Calculated properties

1. AlCuGeSe4 (I-4): r2SCAN meta-GGA highest phonon frequency 375 cm-1, highest longitudinal phonon frequency at gamma 374 cm-1, mean phonon frequency 175 cm-1, Debye temperature of the mean phonon frequency 335 K, widest phonon gap 48 cm-1, zero point energy 32.5 meV/atom